We ran r²SCAN on orthorhombic LaCoAl₄ (No. 51) (temperature: 300, doping: 20) and found that its n-type Fermi surface complexity factor N_v*K* at 10²⁰ cm⁻³ and 300 K is 4.4, its Fermi surface complexity factor at 300 K for a hole concentration of 10²⁰ cm⁻³ is 2.5 and its two-signed thermopower at 300 K is 0.0 μV K⁻¹.
When cubic Ba₂AuBi (No. 225) (temperature: 300, doping: 20) is calculated with r²SCAN, the n-type Fermi surface complexity factor N_v*K* at 10²⁰ cm⁻³ and 300 K is 10.2, the best-to-worst-axis S²σ ratio at 300 K, at the electron concentration that maximises the best-axis S²σ is 1.0, the Fermi surface complexity factor at 300 K for a hole concentration of 10²⁰ cm⁻³ is 6.8 and the peak σS² along the most favourable axis relative to σS² along the least favourable axis at equal p-type doping (300 K) is 1.0.
When half-Heusler TiPtGe (temperature: 300, doping: 20) is calculated with r²SCAN, the n-type Fermi surface complexity factor N_v*K* at 10²⁰ cm⁻³ and 300 K is 3.1, the best-to-worst-axis S²σ ratio at 300 K, at the electron concentration that maximises the best-axis S²σ is 1.0, the Fermi surface complexity factor at 300 K for a hole concentration of 10²⁰ cm⁻³ is 2.1 and the peak σS² along the most favourable axis relative to σS² along the least favourable axis at equal p-type doping (300 K) is 1.0.